Computed values

## a-InGaZnO (In:Ga:Zn = 4:2:3), 12 O atoms (those within 4 Å of the defect) at an O vacancy (charge 0; the missing O was bonded to 3 In and 1 Zn; nearest metals In at 1.8 Å, Zn at 1.8 Å, In at 2.5 Å, In at 3.1 Å and Zn at 3.6 Å)
r2SCAN results
remark: not checked against measurements; a learned potential made the glass
mean initial-state O 1s binding-energy shift (relative to the same atoms without the defect): 0.08 eV

## interstitial S atom located within the sheet of suspended single-layer Janus 2H-MoSSe
r2SCAN+rVV10 results
remark: the same atoms are lower as another defect; such values missed their lab check
transition level above valence band (+2/+1): -0.37 eV
transition level below conduction band (+2/+1): 2.04 eV
transition level relative to the vacuum level (+2/+1): -6.25 eV
transition level above valence band (+1/0): 0.34 eV
transition level below conduction band (+1/0): 1.33 eV
transition level relative to the vacuum level (+1/0): -5.54 eV

## Pca2_1 ZrO$_{2}$ (110) slab in vacuum (8 cation layers), polar axis ∥ c, 3 O removed and 3 NH put in instead at each surface of a 37 Å² cell
r2SCAN+rVV10 results
remark: not checked against measurements; sensitive to the arrangement of H
spacing between cation layers 1 and 2 (counted from the face with the higher vacuum level): 1.570 Å
spacing between cation layers 2 and 3 (counted from the face with the higher vacuum level): 2.020 Å
spacing between cation layers 3 and 4 (counted from the face with the higher vacuum level): 1.650 Å
spacing between cation layers 4 and 5 (counted from the face with the higher vacuum level): 2.015 Å
spacing between cation layers 5 and 6 (counted from the face with the higher vacuum level): 1.654 Å
spacing between cation layers 6 and 7 (counted from the face with the higher vacuum level): 2.004 Å

## amorphous InGaZnO$_{4}$ (a-InGaZnO$_{4}$), O atom (neighbours Ga at 1.90 Å (which has 5 O), Ga at 1.91 Å (5 O), In at 2.16 Å (6 O), In at 2.26 Å (6 O)), sample 8, generated by quenching, no defect introduced, smeared by 1 eV, energy axis anchored to the peak position measured for ZnO
r2SCAN with half a core hole results
remark: not checked against measurements; a learned potential made the glass
peak cross-section of the O K-edge absorption (1st of 2 peaks): 1.11 Mb
peak cross-section of the O K-edge absorption (2nd of 2 peaks): 1.17 Mb